DFT results

At the ωB97M-V/SMD//B3LYP-D4 level, aqueous-phase scission of the silicon–oxygen bond in SiF3-OSiF3 (a molecular model for SiO2) by the HF2⁻ ion (3 additional explicit water molecules, 1 M etchant, associative mechanism) (remark: this method missed its lab check; rough, as its top isn't a saddle) shows a ΔE‡_elec(gas) contribution to ΔG‡ (25 °C) of -80.9 kJ/mol, an implicit-solvent correction to the activation free energy at 25 °C of 43.6 kJ/mol, a ΔZPE‡ at 25 °C of 5.2 kJ/mol and a thermal enthalpy contribution to ΔG‡ at 25 °C of 2.5 kJ/mol. According to ωB97M-V/SMD//B3LYP-D4, H2SO4 attack on a WO2(OH)-OWO2OH cluster representing WO3 with W–O bond rupture in aqueous medium (3 additional explicit water molecules, 1 M preassociated etchant, incoming ligand binds to the metal first) (remark: this method missed its lab check; the metal has fewer neighbors than in many solids, so may react far more easily than its film; the metal may hold too few waters; ωB97M-V's barriers on metals are below measured ones; forms with a further bridge, which can be much lower, were left out) has a ΔE‡_elec(gas) contribution to ΔG‡ (25 °C) of 23.0 kJ/mol, an implicit-solvent correction to the activation free energy at 25 °C of 18.9 kJ/mol, a ΔZPE‡ at 25 °C of -5.1 kJ/mol, a thermal enthalpy contribution to ΔG‡ at 25 °C of -0.7 kJ/mol and an entropy term (-TΔS) of the free energy barrier at 25 °C of 0.3 kJ/mol. At the ωB97M-V/SMD//B3LYP-D4 level, hydrolysis of the Ga-O bond of Ga(OH)2(H2O)-OSi(OH)3 under acidic conditions with H3O⁺ in aqueous solution (cluster model of a silicate of Ga) (extra explicit H2O: 3, etchant: 1 mol/L, reaction type: hydrolysis) (remark: this method missed its lab check; the metal has fewer neighbors than in many solids, so may react far more easily than its film; the metal may hold too few waters; ωB97M-V's barriers on metals are below measured ones; forms with a further bridge, which can be much lower, were left out) shows a ΔE‡_elec(gas) contribution to ΔG‡ (25 °C) of 47.1 kJ/mol, an implicit-solvent correction to the activation free energy at 25 °C of -11.7 kJ/mol, a ΔZPE‡ at 25 °C of -2.9 kJ/mol, a thermal enthalpy contribution to ΔG‡ at 25 °C of -5.3 kJ/mol and an entropy term (-TΔS) of the free energy barrier at 25 °C of 9.4 kJ/mol. At the ωB97M-V/SMD//B3LYP-D4 level, the aqueous cleavage of the Ge-O bond of GeH(SiH3)2-OH (a cluster model of SiGe) by OH⁻ (3 further explicit waters, etchant at 1 mol/L, associative path) (remark: this method missed its lab check) shows a ΔE‡_elec(gas) contribution to ΔG‡ (25 °C) of -77.6 kJ/mol, an implicit-solvent correction to the activation free energy at 25 °C of 54.3 kJ/mol, a ΔZPE‡ at 25 °C of 3.4 kJ/mol, a thermal enthalpy contribution to ΔG‡ at 25 °C of -2.4 kJ/mol and an entropy term (-TΔS) of the free energy barrier at 25 °C of 59.2 kJ/mol.